Calculated properties

Compound	Space group	System	Functional	Remark	Equilibrium E_a for diffusion via vacancies, from the ground-state site [eV]
zirconium	P6₃/mmc	Li solute	PBEsol on r2SCAN geometries	the same calculation in r2SCAN missed its lab check on differences between solutes	2.66